First-principles data

With r²SCAN + T-matrix and Boltzmann transport, we obtain for Li at the Si position (Li_Si) in 4H-carborundum (4H phase, silicon k position, q = -3, 1×10²⁶ defects/m³, no scattering by free electrons or holes) (remark: this method missed its lab check on dopants that give free carriers; the defect's scattering is probably a little low) a mean phonon-defect scattering rate from the force-constant change alone (2 THz) of 0.15 ns⁻¹, a mean phonon-defect scattering rate from the force-constant change alone (3 THz) of 0.75 ns⁻¹, a mean phonon-defect scattering rate from the force-constant change alone (4 THz) of 2.8 ns⁻¹, a mean phonon-defect scattering rate from the force-constant change alone (6 THz) of 110 ns⁻¹, a mean phonon-defect scattering rate from the force-constant change alone (8 THz) of 110 ns⁻¹ and a mean phonon-defect scattering rate from the force-constant change alone (12 THz) of 120 ns⁻¹.